First-principles data

| crystal | system | functional | remark | Bader atomic charge q(O) in the electronic ground state [e] | final-state Bader charge of O, including the core-hole charge [e] |
|---|---|---|---|---|---|
| hydroxylated monoclinic HfO2(-111), with 2.3 terminal OH and 2.3 bridging OH per nm² | surface O atom (bonded to 3 Hf, and to Si of the adsorbate; 1.4 Å below the adsorbate-free surface's top heavy atom) beside intact adsorbed SiH2(NMe2)2, coverage 0.76 per nm² | r2SCAN on r2SCAN+rVV10 geometries | a bond of the surface opens | -1.50 | -0.91 |